Computed values

| Crystal | Symmetry | System | Functional | Result |
|---|---|---|---|---|
| Hf₄FeZn₃ | P4/mmm, tetragonal | neutral iron-on-hafnium antisite defect (8-fold site), 32-site supercell | PBEsol+DMFT | maximum PM-phase persistent d-shell moment 2.176 μ_B; instantaneous d-shell moment (maximum over sites) 2.473 μ_B |
| PtBi₂ | P-3m1, trigonal | neutral native platinum interstitial, 27-site supercell, μ_Bi at the Bi-rich limit | r²SCAN | formation energy 0.21 eV |